Calculated properties

According to HSE06 hybrid DFT, Rb2In4O7 (rubidium indium oxide) (P-31m, No. 162) has a computed least direct gap of 3.07 eV.
According to DFT (PBE), TlIn3Cl4 (thallium indium chloride) (Pm-3m, No. 221) has a computed least direct gap of 1.62 eV.